- Ti3Co3Ge2Si (space group P-62m): DFT (LDA) spin polarisation near the Fermi level 4.65 %, largest spin moment on one atom 0.128 μB